Calculated properties

[r2SCAN molecular dynamics] disilicon dinitride oxide, lattice Si atom given an initial recoil energy, sinoite structure, axes c < b < a, bonded to 3 N and 1 O, 200-atom cell at 0 K, kicked about 3° off [001], 12° from pointing at a bonded neighbour, on a line that passes 0.2 Å from the Si atom 4.8 Å ahead, one trajectory after a recoil of 22.6 eV: d_min(O–Si) reached in the cell = 1.46 Å, minimum Si–Si pair separation r_min attained in the simulation box = 2.38 Å